Simulation summary

With r²SCAN+rVV10, we obtain for CsO(011) on a LiCl(100) substrate a work per unit area to separate the interface into two free surfaces of 0.157 J/m2, a minimum distance across the interface d_min of 3.64 Å and an interface dipole potential of 0.128 eV.
Calculations on RuGe(110) on a ScAlO3(100) substrate with r²SCAN+rVV10 yield a work per unit area to separate the interface into two free surfaces of 1.13 J/m2, a minimum distance across the interface d_min of 2.00 Å and an interface dipole potential of 0.821 eV.
With r²SCAN+rVV10, we obtain for HoTe(100) on a KCl(100) substrate, fit 2 (remark: this method failed a lab check: work of separation) a work per unit area to separate the interface into two free surfaces of 0.257 J/m2.
Calculations on I41/amd MoB(001) on F-43m InSb(100), fit 2 with r²SCAN+rVV10 (remark: this method failed a lab check: work of separation) yield a work per unit area to separate the interface into two free surfaces of 1.85 J/m2.
Calculations on hexagonal Co(0001) on a SnSb2Te4(0001) substrate with r²SCAN+rVV10 (remark: this method failed a lab check: work of separation) yield a work per unit area to separate the interface into two free surfaces of 1.31 J/m2.
Calculations on two-layer GaSe (bulk space group 194) with r²SCAN+rVV10 (remark: this method failed a lab check: work of separation) yield an energy per unit area required to separate the layers of 0.239 J/m2.
With r²SCAN+rVV10, we obtain for the RuAl(110)–YAlO3(100) (orthorhombic perovskite structure) interface (remark: this method failed a lab check: a work of adhesion's change between two substrates) a reversible work per unit area to separate the interface into two free surfaces of 1.51 J/m2, a work of adhesion (limited to the metal's work of cohesion) of 1.51 J/m2 and an equilibrium wetting angle θeq of 116 degrees.
Calculations on P4/mmm Ba2Nb5O9(001) on R-3c IrF3(10-11) with r²SCAN+rVV10 (remark: this method failed a lab check: work of separation) yield a work per unit area to separate the interface into two free surfaces of 2.98 J/m2.
Calculations on TiIr3(110) on a Pd3S(110) substrate, fit 3 with r²SCAN+rVV10 yield a work per unit area to separate the interface into two free surfaces of 3.99 J/m2, a minimum distance across the interface d_min of 2.39 Å and an interfacial contact potential of -0.828 eV.
Calculations on ZrSe2(0001) on an AlGa3N4(010) [wurtzite (11-20)] substrate with r²SCAN+rVV10 yield a work per unit area to separate the interface into two free surfaces of 0.343 J/m2, a minimum distance across the interface d_min of 2.99 Å and an interface dipole potential of -0.0567 eV.
With r²SCAN+rVV10, we obtain for AuI(001) on an As2Se3(010) substrate a work per unit area to separate the interface into two free surfaces of 0.234 J/m2, a minimum distance across the interface d_min of 3.40 Å and an interface dipole potential of -0.0641 eV.
With r²SCAN+rVV10, we obtain for tetragonal GeO2(110) on a CrN(100) substrate a work per unit area to separate the interface into two free surfaces of 1.51 J/m2, a minimum distance across the interface d_min of 1.96 Å and an interface dipole potential of 1.84 eV.
With r²SCAN+rVV10, we obtain for P63/mmc Ru(10-10) on C2/c LaNbO4(110) (remark: this method failed a lab check: work of separation) a work per unit area to separate the interface into two free surfaces of 1.15 J/m2.
With r²SCAN+rVV10, we obtain for Pt(100) on a Cu2CdSiTe4(001) substrate (remark: this method failed a lab check: work of separation) a work per unit area to separate the interface into two free surfaces of 2.28 J/m2.
With r²SCAN+rVV10, we obtain for Fm-3m Ag(100) on P4/nmm ThOSe(001) (remark: this method failed a lab check: work of separation) a work per unit area to separate the interface into two free surfaces of 0.781 J/m2.
Calculations on Au(100) on a FeGa3(001) substrate, fit 2 with r²SCAN+rVV10 (remark: this method failed a lab check: work of separation) yield a work per unit area to separate the interface into two free surfaces of 2.58 J/m2.
Calculations on InP(110) on a LiZnP(110) substrate with r²SCAN+rVV10 yield a work per unit area to separate the interface into two free surfaces of 1.57 J/m2, a minimum distance across the interface d_min of 2.38 Å and an interface dipole potential of 0.604 eV.
Calculations on Cs2PtCl6(110) on a HfS3(001) substrate with r²SCAN+rVV10 yield a work per unit area to separate the interface into two free surfaces of 0.186 J/m2, a minimum distance across the interface d_min of 3.46 Å and an interface dipole potential of 0.134 eV.
Calculations on P213 CoSi(110) on Fm-3m Co(100), fit 3 with r²SCAN+rVV10 yield a work per unit area to separate the interface into two free surfaces of 3.92 J/m2, a minimum distance across the interface d_min of 2.20 Å and an interfacial contact potential of 0.683 eV.
With r²SCAN+rVV10, we obtain for Y6WO12(01-12) on an AgInO2(01-12) substrate a work per unit area to separate the interface into two free surfaces of 1.19 J/m2, a minimum distance across the interface d_min of 2.20 Å and an interface dipole potential of 0.000461 eV.
With r²SCAN+rVV10, we obtain for P42/mnm MgF2(100) on Pm-3m Ca3SnO(110) a work per unit area to separate the interface into two free surfaces of 0.595 J/m2, a minimum distance across the interface d_min of 2.21 Å and an interface dipole potential of 1.41 eV.
With r²SCAN+rVV10, we obtain for the Ag(111)–ZrO2-terminated BaZrO3(001) (cubic perovskite structure) interface (remark: this method failed a lab check: a work of adhesion's change between two substrates) a reversible work per unit area to separate the interface into two free surfaces of 0.820 J/m2, a work of adhesion (limited to the metal's work of cohesion) of 0.817 J/m2 and an equilibrium wetting angle θeq of 110 degrees.
With r²SCAN+rVV10, we obtain for Cu(100) on a BaS(100) substrate (remark: this method failed a lab check: work of separation) a work per unit area to separate the interface into two free surfaces of 0.888 J/m2.
Calculations on Cs2PtC2(10-10) on a ZnSe(110) substrate with r²SCAN+rVV10 yield a work per unit area to separate the interface into two free surfaces of 0.227 J/m2, a minimum distance across the interface d_min of 3.63 Å and an interface dipole potential of -1.47 eV.